DFT results

Crystal  Space group  Method  Result
Ba3InSn2O9  P-3m1  r²SCAN  per-atom electron population of the occupied Sn(5s) states 0.6; DOS-weighted average of E − E_F over occupied Sn 5s states -6.32 eV; per-atom electron population of the occupied Sn(5p) states 0.9; DOS-weighted average of E − E_F over occupied Sn 5p states -3.57 eV; per-atom electron population of the occupied O(2p) states 5.1; DOS-weighted average of E − E_F over occupied O 2p states -1.52 eV
Au6Sn2Ge  C2/m  r²SCAN  width of the hyperbolic region 0.00 eV; average interband ε₂ between 800 and 2500 nm 61
ordered Mg2RhGa0.5Al0.5  P-6m2, no. 187  r²SCAN  magnitude of e²qQ/h at the Al site 16.3 MHz; frequency of the uppermost Al NQR line 4.90 MHz
MgFeO3  R-3, no. 148  r2SCAN+U  ab-plane hole mass 8.1 m_0